Li2TlPO4 [I-42m], -1.5% uniaxial strain along [100] by LAK => calculated Eg (direct) 3.943 eV